{"formula": "TlInPaCl6", "sg": "P-31c", "xc": "r²SCAN+rVV10", "electron effective mass m* [mₑ]": 32.00}
{"formula": "CaMgPt2Ga4", "sg": "Amm2", "xc": "DFT-r2SCAN", "absorption cross section per unit volume of a small sphere in water from 400 to 700 nm [μm²/μm³]": 19, "absorption cross section per unit volume of a small sphere in water from 700 to 1350 nm [μm²/μm³]": 5.0}
{"formula": "Ag2Al2GeS6", "sg": "C2/m", "xc": "DFT-r2SCAN", "n-type DOS effective mass [mₑ]": 1.3, "effective density of states at the conduction band edge at 300 K [cm^-3]": 3.8e+19, "energy separation to the next conduction band [eV]": 1.71, "hole effective mass mp* [mₑ]": 0.87, "mdh* [mₑ]": 2.8, "effective density of states at the valence band edge at 300 K [cm^-3]": 1.2e+20}
{"formula": "(NH4)2SiF6", "sg": "P63mc", "xc": "r²SCAN+rVV10 shifted to the HSE06 gap", "E_onset (direct absorption, α = 1/μm) [eV]": 9.99, "calculated optical absorption onset relative to Eg [eV]": 0.57, "E_onset (direct absorption, α = 10/μm) [eV]": 10.36, "589 nm absorption coefficient due to k-conserving transitions [per μm]": 0.00, "theoretical maximum power conversion efficiency of a 0.5 μm thick solar cell from direct absorption [%]": 0.0}
{"formula": "Sc4Ru2ZnGa", "sg": "R-3m", "xc": "DFT-r2SCAN", "compression modulus [GPa]": 120}
{"formula": "CuMgCoF6", "sg": "C2/c", "xc": "r²SCAN+U", "electron occupation of the 3d subshell per copper atom": 9.1, "normalized first moment of the occupied Cu 3d projected density of states about the VBM [eV]": -2.12, "electron occupation of the 3d subshell per cobalt atom": 7.1, "normalized first moment of the occupied Co 3d projected density of states about the VBM [eV]": -2.48, "electron occupation of the 2p subshell per fluorine atom": 5.8, "normalized first moment of the occupied F 2p projected density of states about the VBM [eV]": -4.31}
{"formula": "CeRh2O5", "sg": "Pnma", "xc": "DFT-r2SCAN", "convex hull distance ΔE_hull [meV/atom]": 0.0, "atomization energy per atom [eV atom⁻¹]": 5.59, "D_calc [g/cm³]": 7.78}
{"formula": "ZnCr2O4", "sg": "Fd-3m", "xc": "r²SCAN+U", "total magnetic moment per atom [Bohr magnetons per atom]": 0.00}
{"formula": "La3Ir2B2N3", "sg": "I4/mmm", "xc": "DFT-r2SCAN", "bare conduction-electron plasma energy Ep [eV]": 3.23, "minimum unscreened ħω_p over polarizations [eV]": 2.52, "energy of the lowest plasmon mode [eV]": 11.83, "solar absorptance αs (opaque) [%]": 62, "visible light transmission (VLT) through a 10 nm film [%]": 42, "hyperbolic bandwidth [eV]": 0.00}
{"formula": "SrIn3Ga", "sg": "I4mm", "xc": "DFT-r2SCAN", "formation energy [eV atom⁻¹]": -0.42}
{"formula": "K2MgPu2Se6", "sg": "C2/m", "xc": "r²SCAN+rVV10", "electron effective mass m* [mₑ]": 15.00}
{"formula": "Cs4TlCa3Br12", "sg": "Im-3m", "xc": "r²SCAN+rVV10", "average volume per atom [Å³/atom]": 36.9}
{"formula": "SrCu4Sb2", "sg": "P42/mnm", "xc": "DFT-r2SCAN", "EFG Vzz (Sr) [×10²¹ V/m²]": -2.97, "ηQ(Sr)": 0.42, "magnitude of the Sr quadrupole coupling constant [MHz]": 21.9, "Sr NQR frequency ν_NQR (highest line) [MHz]": 3.59, "EFG Vzz (Cu) [×10²¹ V/m²]": -0.67, "ηQ(Cu)": 0.48}
{"formula": "UNb3O10", "sg": "Fddd", "xc": "r²SCAN+U", "mean net atomic charge of U from Bader analysis [e]": 2.87, "mean net atomic charge of Nb from Bader analysis [e]": 2.94, "mean net atomic charge of O from Bader analysis [e]": -1.17}
{"formula": "Nb2Co2AlSb", "sg": "I-42d", "xc": "DFT-r2SCAN", "elastic shear modulus [GPa]": 95.3, "E [GPa]": 242, "Poisson's coefficient ν": 0.27, "D_calc [g/cm³]": 7.59, "bulk modulus of elasticity [GPa]": 173, "elastic anisotropy (universal index)": 0.09}
{"formula": "RbTl2PuF6", "sg": "P21/c", "xc": "DFT-r2SCAN", "n-type DOS effective mass [mₑ]": 0.66, "effective density of states at the conduction band edge at 300 K [cm^-3]": 1.3e+19, "energy of the next same-spin conduction band above the lowest conduction band [eV]": 0.08, "energy distance to the bottom of the conduction band of opposite spin [eV]": 0.08, "mdh* [mₑ]": 21, "effective density of states at the valence band edge at 300 K [cm^-3]": 2.3e+21}
{"formula": "Y2Rh5Zn5", "sg": "Pmmm", "xc": "DFT-r2SCAN", "Drude plasma frequency [eV]": 4.19, "vF,rms [×10⁵ m/s]": 4.54, "figure of merit ρ0λ [×10⁻¹⁶ Ω m²]": 14.6, "smallest principal plasma frequency [eV]": 2.73, "plasma frequency along the direction where it is highest [eV]": 5.88, "ρ × λ (best axis) [×10⁻¹⁶ Ω m²]": 8.16}
{"formula": "KFeTc2O8", "sg": "C2/m", "xc": "r²SCAN+U", "real permittivity ε′ at 633 nm": 3.3, "imaginary relative permittivity (2nk) at 633 nm": 0.52}
{"formula": "SrYAgSe3", "sg": "Cmcm", "xc": "DFT-HSE06", "calculated bandgap [eV]": 2.18}
{"formula": "Li3Y3SnS8", "sg": "R-3m", "xc": "r²SCAN shifted to the HSE06 gap", "static refractive index n(0)": 2.37, "high-frequency dielectric constant": 5.61, "589 nm refractive index": 2.51, "long-wavelength birefringence": 0.118, "refractive-index anisotropy at 589 nm": 0.184, "E_onset (direct absorption, α = 1/μm) [eV]": 1.86}
{"formula": "TlNpI6", "sg": "C2/m", "xc": "r²SCAN+rVV10", "electron effective mass m* [mₑ]": 3.80}
{"formula": "C12H14N6O", "sg": "Cc", "xc": "r²SCAN+rVV10", "stiffness coefficient c46 [GPa]": -1.4}
{"formula": "RaSiN2", "sg": "Cmce", "xc": "r²SCAN shifted to the HSE06 gap", "refractive index na at 589 nm": 2.25, "nb(589 nm)": 2.24, "refractive index at 589 nm for light polarized along c": 2.23}
{"formula": "Sr2IrZn3", "sg": "Fmmm", "xc": "DFT-r2SCAN", "resistivity × MFP, worst axis [×10⁻¹⁶ Ω m²]": 47.8}